We ran RPBE on WZ AlAs(11-20) (film 12.1 angstroms in thickness) and found that its E_vac − E_VBM is 5.23 eV. When AlAs (F-43m) is measured, the ionisation energy is 6 eV.
When monoclinic GeSi2C2Sn(010) (Cm) (film 6.9 angstroms in thickness) is calculated with DFT (r2SCAN), the E_vac − E_VBM is 4.94 eV.
When β-Ga2O3(100) (film 6.1 angstroms in thickness) is calculated with PBE+D3, the E_vac − E_VBM is 7.06 eV.
We ran PW91 on chalcopyrite AgGaS2(110) (film 8.2 angstroms in thickness) and found that its E_vac − E_VBM is 6.00 eV.
When a sheet of PbI2 (P63mc) (4 layers) is calculated with PBE+D3(BJ), the E_vac − E_VBM is 6.13 eV.
We ran DFT (r2SCAN) on pseudobrookite-type MgTi2O5(001) (film 15.0 angstroms in thickness) and found that its E_vac − E_VBM is 6.34 eV.
When the (100) surface of BPS4 (I-4) (10.6 Å film) is calculated with DFT (LDA), the E_vac − E_VBM is 5.31 eV.
When cubic SrF2(111) (film 13.5 angstroms in thickness) is calculated with PBEsol+D3(BJ), the E_vac − E_VBM is 7.70 eV. Experiment gives SrF2 (Fm-3m) an ionisation energy of 10.96 eV (printed as work function, Fermi energy plus half the gap).
We ran MS2 on a two-dimensional crystal of rhombohedral Bi2Te2Se (R-3m) (thickness 1 layer) and found that its E_vac − E_VBM is 5.48 eV.
When a two-dimensional crystal of monoclinic Ge2AsP (Cm) (thickness 1 layer) is calculated with DFT (LDA), the E_vac − E_VBM is 5.59 eV.
When a slab model of the (100) surface of HfO2 (approx. thickness 12 Å, Se instead of the outermost O) is calculated with HSE06@PBE, the E_vac − E_VBM is 5.70 eV.
We ran PBE+D4 on the (110) surface of CsCl-type RbBr (Pm-3m) (8.6 Å film) and found that its E_vac − E_VBM is 5.10 eV.
When tetragonal Ag2S(100) (P4_32_12) (film 8.9 angstroms in thickness) is calculated with DFT (r2SCAN), the E_vac − E_VBM is 5.68 eV.
We ran DFT (LDA) on a two-dimensional crystal of Sc4SeTe5 and found that its E_vac − E_VBM is 5.55 eV.
When monoclinic LaTaO4(001) (P2_1/c) (film 11.5 angstroms in thickness) is calculated with DFT-PBE, the E_vac − E_VBM is 5.59 eV.
When trigonal Cd2SSe(11-20) (P3m1) (film 6.3 angstroms in thickness) is calculated with PBE0@PBE, the E_vac − E_VBM is 6.92 eV.